First-principles data

zirconium silicate [I4<sub>1</sub>/amd, #141], silicon vacancy (VSi), net magnetization 0 μB (q = -2), 1 μB (q = -3), metastable geometry for q = -2 | DD-r2SCAN (remark: one charge is never the lowest (negative U); a lower electronic state was found; such values missed their lab check) | reorganization energy in charge state -2, from the optimized geometry of charge state -3: 2.63 eV | reorganization energy in charge state -3, from the optimized geometry of charge state -2: 5.02 eV
Al-Sc compound Al<sub>2</sub>Sc [Fd-3m, #227], self-supporting film (orientation (111), thickness 1.09 nm), atomic layers: 9, termination: Al on Sc (both surfaces), as-cut outer layer spacing: 1.64 Å | PBEsol on rescaled r2SCAN geometries (remark: not checked against measurements) | formation energy per atom relative to the bulk compound at 0 K (chemical potential of excess atoms taken from aluminum metal): 0.216 eV/atom | excess energy normalised by nominal surface area (T = 0 K, extra atoms referred to aluminum metal): 1.06 J/m2
ordered Mg<sub>0.75</sub>Cd<sub>0.25</sub>Te [P-43m, #215], substitutional phosphorus impurity at the magnesium site (PMg), alloy with ordered site occupancies | r2SCAN+rVV10 with HSE06 band edges (remark: spin-orbit coupling matters here, and is left out; a charge may not be stable; the host's gap may be too narrow) | E(2+/+) - E<sub>VBM</sub>: 0.27 eV | E<sub>CBM</sub> - E(2+/+): 2.48 eV | E(-/2-) - E<sub>VBM</sub>: 2.46 eV | E<sub>CBM</sub> - E(-/2-): 0.29 eV
monoclinic (P21/c) ZrO2 with Al on 3.12% of the cation sites and V on 3.12% of the cation sites, stress-free, one quasi-random Zr30AlVO64 cell | HSE06 (remark: not checked against measurements) | average ion-clamped dielectric constant ε<sub>∞</sub>: 4.54
aluminum nitride, gallium-silicon pair (GaAl–SiAl), charge +1, atom: N with 1 Si at 1.77 Å, 2 Al at 1.93 to 1.94 Å and 1 Ga at 2.00 Å, 1.8 Å from the defect | HSE06 ΔSCF on r2SCAN geometries (remark: such values missed their lab check) | N 1s core-level shift (CLS) referenced to the ideal bulk crystal: 1.24 eV
amorphous ternary oxide containing gallium and zinc in a mole ratio of 2 to 1, Ga atom (bonded to 4 O; 3.01 Å from the defect) at interstitial H (charge -1; as H on metal; nearest metals Zn at 1.7 Å, Ga at 1.7 Å, Ga at 2.8 Å, Ga at 3.0 Å and Ga at 3.4 Å) | LAK on r2SCAN geometries (remark: such values missed their lab check; a learned potential made the glass; usually not the lowest form at this charge; the sign means little, as η is near 1) | ⁷¹Ga C_Q: 8.4 MHz
cubic indium oxide, substitutional gold impurity at the indium site (AuIn), S<sub>6</sub> site of the In sublattice, no net charge | HSE06 | on-site IFC of Au (softest axis): 13.4 eV/Å² | on-site force constant of Au along the intermediate principal axis: 33.6 eV/Å² | maximum principal value of the onsite force-constant tensor Φ<sub>ii</sub> of the gold atom: 36.5 eV/Å²
TiCp2 adsorbed on Si-terminated C49-TiSi2(021) (axes a < c < b) | rev-vdW-DF2 (remark: this method missed its lab check; the surface itself rearranges) | formation energy E<sub>f</sub> with respect to solid titanium and gaseous CH<sub>4</sub> and H<sub>2</sub>: 8.76 eV
aluminum antimonide [F-43m, #216], shear plane (111), shear direction [1-10], remaining stresses zero | r2SCAN | strain normal to the shear plane at 21% shear strain: 0.1 % | strain normal to the shear plane at 24.5% shear strain: -0.1 % | strain normal to the shear plane at 28% shear strain: -0.4 % | strain normal to the shear plane at 31.5% shear strain: -0.9 % | strain normal to the shear plane at 35% shear strain: -1.6 %
gallium nitride, technetium at the gallium position, charge +1, spin 1/2, about Cs symmetry, nucleus: Ga with 4 N at 1.93 to 1.99 Å, 3.21 Å from the atom with the most spin, mean of 2 alike | HSE06 | e²qQ/h for ⁶⁹Ga: 15.8 MHz | η: 0.23 | net spin within the atom's Voronoi cell: 0.010 electrons | site-projected net spin of s character (PAW sphere): 0.004 electrons | spin-up minus spin-down p occupation in the atom's PAW sphere: 0.008 electrons | d-orbital spin population in the atom's PAW sphere: 0.001 electrons
an As vacancy near the interface of HfO2 on Ga-terminated GaAs(001), 7.6 Å into the GaAs from interface 1, the upper cation-terminated (001) face of GaAs against HfO2, at a site bonded to 4 Ga | HSE06 (remark: one site in one model) | net magnetic moment (spin only) in charge state -1: 0.00 μB | shortest Ga-Ga distance across the vacancy in charge state -1: 2.74 Å
4H-silicon carbide, substitutional iridium impurity at the silicon site (IrSi), 4H polytype, charge -2, spin 3/2, on the hexagonal site of Si, about C3v symmetry, nucleus: C with 4 Si at 1.86 to 1.91 Å, 4.77 Å from the atom with the most spin, mean of 6 alike | PBEsol on HSE06 geometries | A<sub>iso</sub>(¹³C): 9.24 MHz | anisotropic ¹³C HFC A<sub>aniso</sub> (A∥ = A<sub>iso</sub> + 2A_aniso): 0.89 MHz | net spin within the atom's Voronoi cell: 0.026 electrons
α-Al<sub>2</sub>O<sub>3</sub>(0001) bearing 15.3 bridging OH per nm² (hydroxylated), reaction O-H* + SiH3Cl → O-SiH3* + HCl (first ligand exchange), slab area 1.37 nm² per cell | rev-vdW-DF2//r2SCAN+rVV10 (remark: r2SCAN+rVV10 missed its lab check on barriers) | intrinsic activation energy (adsorbed state to transition state): 0.68 eV | transition-state energy relative to the separated reactants: 0.26 eV | overall kinetic barrier (largest E<sub>later</sub> − E<sub>earlier</sub> over all pairs of states, counting desorption): 0.68 eV
reaction H<sub>2</sub>* + F* → HF* + H* on Al/Rh-terminated RhAl(110) precovered with 9.9 F per nm², cell cross-section 1.01 nm^2 | RPBE//rev-vdW-DF2 (remark: not checked against measurements; the surface itself rearranges; it may split as it lands; the layer rearranges into a lower form than its reference; the layer has a lower arrangement that the search missed; the search may have missed a lower arrangement of the layer; may include a further rebuilding of the surface) | ΔE<sub>rxn</sub> (species adsorbed separately): 0.03 eV
ordered GeSe<sub>0.25</sub>S<sub>0.75</sub> [P-1, #2], substitutional fluorine impurity at the selenium site (FSe), alloy with ordered site occupancies | HSE06 (remark: this method missed its lab check) | E(+/-) - E<sub>VBM</sub>: 1.06 eV | E<sub>CBM</sub> - E(+/-): 0.58 eV
H-terminated Si(100)-(2×1) (one H per dimer atom), band of the rock of CH3 bonded to C (mixed with the symmetric Mo-N stretch of N bonded to C and Mo; the highest in wavenumber of 5 such; one mode per cell) at the reacting site after the step Si-H* + Mo(NtBu)2(NMe2)2 → Si-Mo(NtBu)2(NMe2)* + HNMe2, supercell cross-section 1.2 nm² | PBEsol (remark: the product may have lower forms) | ω<sub>harm</sub>: 1124 cm-1
reduced-density amorphous InGaZnO<sub>4</sub> (ρ = 4.75 g cm⁻³), O atom (bonded to 1 In, 1 Ga and 1 Zn; 3.16 Å from the defect) at an O vacancy (charge 0; the missing O was bonded to 2 In and 1 Ga; nearest metals In at 1.5 Å, Ga at 1.7 Å, Zn at 2.5 Å, In at 2.7 Å and Ga at 3.0 Å) | r2SCAN (remark: such values missed their lab check; a learned potential made the glass; includes a lasting rearrangement of the glass) | NQCC C_Q for ¹⁷O: 3.39 MHz | quadrupole asymmetry parameter η: 0.75
ordered Hf<sub>0.5</sub>Zr<sub>0.5</sub>O<sub>2</sub> [Pc, #7], tungsten-hydrogen pair (W<sub>Hf</sub>–H<sub>i</sub>), polar orthorhombic phase, Hf and Zr in alternate (001) planes, charge +1, C1 symmetry, local vibrational mode: the highest of 3, mainly a stretch of O-H | r2SCAN | mode kinetic energy fraction on the defect H: 0.94 | fraction of the mode's kinetic energy on one O atom 0.97 Å from the defect H atom: 0.06
amorphous ternary oxide containing indium and zinc in a mole ratio of 5 to 1, O atom (bonded to 3 In and 1 Zn at 1.97 to 2.22 Å), non-defective cell, melt-quench realization 7 | LAK on r2SCAN geometries (remark: such values missed their lab check; a learned potential made the glass) | NQCC C_Q for ¹⁷O: -1.50 MHz
o-hafnium oxide [Pca2<sub>1</sub>, #29], tantalum-hydrogen pair (Ta<sub>Hf</sub>–H<sub>i</sub>), charge -3, spin 1/2, about C1 symmetry, nucleus: O with 3 Hf at 2.03 to 2.13 Å, 3.26 Å from the atom with the most spin | PBEsol on HSE06 geometries (remark: the electron may be partly the host's own) | ¹⁷O isotropic hyperfine coupling constant: -9.77 MHz | ¹⁷O anisotropic HFCC A<sub>aniso</sub> (A∥ = A<sub>iso</sub> + 2A_aniso): -1.95 MHz | ¹⁷O quadrupolar coupling constant C<sub>Q</sub>: 1.68 MHz | net spin within the atom's Voronoi cell: 0.022 electrons
Ni(CH<sub>2</sub>CHCH<sub>2</sub>)(CH<sub>2</sub>CHCH)* on Al-terminated Ni<sub>2</sub>Al<sub>3</sub>(10-11) | rev-vdW-DF2 | Bader net charge Q<sub>ads</sub>: -3.23 e | ΔΦ (after minus before adsorption) at one adsorbate per 1.21 nm²: -0.03 eV | largest harmonic frequency of the adsorbed species: 3087 cm-1
bare RuO<sub>2</sub>(110) surface, reaction WF6 → WF5* + F* (dissociative adsorption), periodic surface cell, 1.18 nm² | r2SCAN+rVV10 (remark: r2SCAN+rVV10's magnetism here may be an artefact) | Bader partial charge of the reacting ruthenium atom at the transition state: 1.94 e | Bader partial charge of the reacting oxygen atom at the transition state: -1.08 e | Bader partial charge of the reacting tungsten atom at the transition state: 3.42 e | Bader partial charge of the reacting fluorine atom at the transition state: -0.64 e
hexagonal lanthanum oxide [P-3m1, #164], substitutional carbon impurity at the lanthanum site (CLa), M<sub>tot</sub> = 2 μ_B at q = -3, M<sub>tot</sub> = 1 μ_B at q = -4 | r2SCAN (remark: the same atoms are lower as another defect; such energies were too low in their lab check) | vertical optical transition energy for electron ionization at q = -4: 1.63 eV
pristine (010) facet of β-phase Ga<sub>2</sub>O<sub>3</sub>, surface Ga atom (bonded to 5 O; 1.7 Å below the adsorbate-free surface's top heavy atom) beside reacted AlEt3 (split into C4H10Al (on Ga and O) and C2H5 (on Ga)), surface concentration Γ = 0.73 nm⁻² | HSE06 ΔSCF on r2SCAN+rVV10 geometries (remark: its lab check passed, but had no case like this; the surface is metastable, as it has a lower form; other products may be lower) | Ga 2p3/2 relative binding energy (substrate line set to zero): 0.45 eV
Si<sub>2</sub>H<sub>6</sub> at Si-terminated MoSi<sub>2</sub>(112) (tetragonal polymorph) precovered by 2.4 (CH<sub>3</sub>)<sub>3</sub>CN per nm², cell cross-section 1.65 nm^2 | RPBE//rev-vdW-DF2 (remark: the same calculation in rev-vdW-DF2 missed its lab check on clean surfaces) | ΔE<sub>ads</sub> (negative for stable adsorption): 0.22 eV
perovskite BaZrO3 with 2 Hf for Zr in 8 formula units, one quasi-random cell, stress-free, space group Cmcm, pseudocubic axes a ≤ b ≤ c, single domain at 0 K and fixed strain | r2SCAN+rVV10 with PBEsol's Born charges and ε∞ (remark: not checked against measurements; its symmetry isn't settled) | effective k value along c over ±1 MV/cm: 45.2 | electric-field-induced polarisation in the c direction at 1 MV/cm: 3.91 μC/cm² | volumetric capacitive energy density at 1 MV cm⁻¹ along c: 1.94 J/cm³
magnesium- and titanium-codoped wurtzite GaN, with 16.7% and 16.7% of cation sites occupied, respectively, (0001) layer biaxially strained by +2%, one Ga<sub>32</sub>Mg<sub>8</sub>Ti<sub>8</sub>N<sub>48</sub> quasirandom cell, no configurational averaging | PBEsol (remark: not checked against measurements) | lattice constant a: 3.297 Å | c lattice parameter: 5.101 Å
a bilayer of H-WSeTe (Te-W-Se from the bottom) on H-WSeTe (Se-W-Te from the bottom) with its upper layer shifted 5/6 of the cell's long diagonal from AbA AcA stacking, sites lettered from the bottom, anions in capitals, AbA BaB is at 1/3 | r2SCAN+rVV10 (remark: not checked against measurements) | energy relative to AbA BaB stacking: 63.20 meV per unit cell | interlayer spacing d (between the facing atomic planes): 4.044 Å
Rh(OH)<sub>2</sub>Cl + H<sub>2</sub>O → Rh(OH)<sub>3</sub> + HCl (gas-phase protonolysis) | ωB97X-D3(BJ) | entropy of activation at 298 K with respect to the free reactants (singlet channel, 1 bar standard state): -147.5 J/(mol K) | zero-point energy correction to the activation enthalpy from separated reactants (singlet pathway): -5.2 kJ mol⁻¹
amorphous multicomponent oxide with In, Ga and Zn cations in a mole ratio of 2:1:3, O atom (of those within 4 Å) whose 1s level changes most at interstitial H (charge -1) | HSE06 ΔSCF on r2SCAN geometries (remark: not checked against measurements; a learned potential made the glass; without the cell's charged background, about 0.2 eV higher per unit of positive charge; some sites aren't minima in HSE06; some sites include a lasting rearrangement of the glass; most sites probably have a lower form) | mean O 1s core-level binding-energy shift over 28 sites (relative to the O mean in the defect-free film): -0.32 eV | O 1s core-level binding energy shift relative to the O average in the defect-free film (minimum over 28 sites): -0.96 eV | E<sub>b</sub>(O 1s, highest of 28 sites) − E<sub>b</sub>(O 1s, defect-free film mean): 0.46 eV | O 1s core-level shift (CLS) from the mean O 1s binding energy of the defect-free film, averaged over the 3 sites with 1 Ga and 3 Zn nearest neighbours: -0.21 eV | O 1s core-level shift (CLS) from the mean O 1s binding energy of the defect-free film, averaged over the 3 sites with 2 In and 1 Ga nearest neighbours: -0.65 eV | O 1s core-level shift (CLS) from the mean O 1s binding energy of the defect-free film, averaged over the 3 sites with 2 In and 1 Zn nearest neighbours: -0.64 eV
interstitial N<sub>2</sub> molecule in 4:2:3 amorphous In-Ga-Zn oxide (ratio In:Ga:Zn), averaged over sites lining the voids | DD-PBE0 + transition-state theory with r2SCAN prefactors (remark: a learned potential made the glass; not checked against measurements; a lower hop is often missed; one hop doesn't show how mobile it is) | log10 of the lowest-barrier hop's rate per second, charge 0, N<sub>2</sub> moving to another site, at 100 °C: -13.5 | log10 of the lowest-barrier hop's rate per second, charge 0, N<sub>2</sub> moving to another site, at 250 °C: -6.0 | log10 of the lowest-barrier hop's rate per second, charge 0, N<sub>2</sub> moving to another site, at 400 °C: -1.9
amorphous multicomponent oxide with In, Ga and Zn cations in a mole ratio of 1:3:2, O atom (bonded to 2 Ga and 1 Zn; 3.36 Å from the defect) at an O vacancy (charge 0; the missing O was bonded to 1 In, 2 Ga and 1 Zn; nearest metals In at 1.6 Å, Ga at 2.0 Å, Zn at 2.1 Å, Ga at 2.2 Å and Zn at 3.6 Å) | LAK on r2SCAN geometries (remark: such values missed their lab check; a learned potential made the glass) | NQCC C_Q for ¹⁷O: 3.45 MHz